Calculated properties

Calculations on VCu3Se3S (R3m) with AM05 yield a heat of formation of -0.50 eV per atom.

With HISS, we obtain for the ordered Hg0.5Zn0.5S(010) surface (Cm) (t_film = 7.9 Å) a conduction band minimum below the vacuum level of 4.03 eV.

Calculations on the (11-20) surface of PtAg3 (R-3m) (7.0 Å film) with r2SCAN+SOC (remark: doubtful) yield a density of electronic states g(E) within roughly 0.2 eV on either side of the Fermi level of 0.452 states/eV per atom.

Calculations on an isolated sheet of CrS2 (R3m) (4 layers thick) with LAK (remark: doubtful) yield an ionisation energy of 5.75 eV.

Calculations on a neutral gold monovacancy (V(Au)) (next to 8 Al and 3 Au) in Al6Au3Co (P3m1) (supercell size: 40 atoms, reference: pure elements) with r2SCAN (remark: doubtful) yield an E_form of 1.35 eV.

With r2SCAN, we obtain for W3Ti5C4 (R3m) a density of electronic states g(E) within roughly 0.4 eV on either side of the Fermi level of 0.647 states/eV per atom.

With r2SCAN, we obtain for iodine replacing tellurium (I(Te)) (site 1 of 5) in Hg5CdSeTe5 (P1) (1 out of 10) a substitution energy of -0.05 eV.

Calculations on the MoW2Ta3(11-20) surface (P3m1) (t_film = 4.6 Å) with HSE06 yield an electron work function of 4.75 eV.